DFT results

According to DFT (LDA), GeSi2 in #119 has a theoretical band gap of 0.4 eV.
At the DFT (PBE) level, trigonal tellurium shows a bulk modulus of 23 GPa. Measurements on it find a bulk modulus of 23.3 GPa (298 K).